Simulation summary

[rev-vdW-DF2] HfNbCN (P4/mmm, #123), lattice parameters set to TiNbCN values: DOS within ~0.2 eV of EF = 0.317 states/eV per atom, mean Fermi speed = 8.679 10⁵ m/s
[GW (G0W0@PBE)] ordered Ge0.5Sn0.5O2 (Cmmm, #65): computed band gap Eg = 2.24 eV
[PBEsol] AlInGa2Zn2O8 (Pm): lattice parameter a = 5.602 Å, b lattice parameter = 3.208 Å, lattice constant c = 8.733 Å, density = 5.841 g/cm³, average nearest-neighbour interatomic distance = 1.940 Å, β (conventional cell) = 102.0 degrees
[PBE] Zr4Ti2NbN7 (R-3m, #166): V/N = 11.2 Å³/atom